According to r²SCAN+rVV10, the removal of one surface atom as CuI2(g) on initially bare Cu(111), after adsorbing 4.6 I per nm² (0.66 nm² cell) (remark: not checked against measurements; an upper bound) has a ΔE_rem (minimum over sites found, any ligands supplied by the surface) of 5.65 eV.
At the HSE06//r²SCAN+rVV10 level, the removal of one surface atom as AlF3(g) on otherwise bare amorphous Al2O3 slab carrying 2.7 adsorbed HF per nm² (simulation cell with a 1.11 nm² cross-section parallel to the surface) (remark: not checked against measurements; a rebuilt layer, which a real surface needn't reach; an upper bound; one patch of a glass that a learned potential made) shows a ΔE_rem (minimum over sites found, any ligands supplied by the surface) of 5.09 eV.
At the r²SCAN+rVV10 level, the removal of one surface atom as AlCl3(g) on Cl adsorbed on clean Al(100), coverage 6.3 nm⁻² (simulation cell with a 1.27 nm² cross-section parallel to the surface) (remark: not checked against measurements; a rebuilt layer, which a real surface needn't reach; an upper bound) shows a ΔE_rem (minimum over sites found, any ligands supplied by the surface) of 1.27 eV.
According to r²SCAN+rVV10, the removal of one surface atom as RuCl3(g) on initially bare RuO2(110), after replacing 7.7 O per nm² by 2 Cl each (simulation cell with a 1.18 nm² cross-section parallel to the surface) (remark: not checked against measurements; a rebuilt layer, which a real surface needn't reach; an upper bound; its electronic state is in doubt) has a ΔE_rem (minimum over sites found, any ligands supplied by the surface) of 3.30 eV.
According to r²SCAN+rVV10, the removal of one surface atom as HfCl4(g) on rearranged bare monoclinic HfO2(001) after replacement of 2.8 O/nm² with 2 Cl each (simulation cell with a 1.05 nm² cross-section parallel to the surface) (remark: not checked against measurements; a rebuilt layer, which a real surface needn't reach; an upper bound) has a ΔE_rem (minimum over sites found, any ligands supplied by the surface) of 5.00 eV.
At the r²SCAN+rVV10 level, the removal of one surface atom as H2O(g) on fluorinated wurtzite ZnO(0001) surface with 5.6 bridging F atoms per nm², following uptake of 1.8 HF molecules per nm² (simulation cell with a 1.08 nm² cross-section parallel to the surface) (remark: not checked against measurements; a rebuilt layer, which a real surface needn't reach; an upper bound; the polar slab has an unscreened field) shows a ΔE_rem (minimum over sites found, any ligands supplied by the surface) of 2.21 eV.
According to RPBE//r²SCAN+rVV10, the removal of one surface atom as CF2(g) on initially bare diamond(100), with symmetric dimers (2×1), after adsorbing 11.9 F per nm² (1.01 nm² cell) (remark: not checked against measurements; an upper bound; r2SCAN+rVV10's magnetism here may be an artefact) has a ΔE_rem (minimum over sites found, any ligands supplied by the surface) of 6.28 eV.
According to r²SCAN+rVV10, the removal of one surface atom as SiBr4(g) on Si(100) slab with Br surface coverage of 13.5 atoms per square nanometre, built from the bare p(2×2) surface with buckled dimers (simulation cell with a 1.18 nm² cross-section parallel to the surface) (remark: not checked against measurements; a rebuilt layer, which a real surface needn't reach; an upper bound) has a ΔE_rem (minimum over sites found, any ligands supplied by the surface) of 1.32 eV.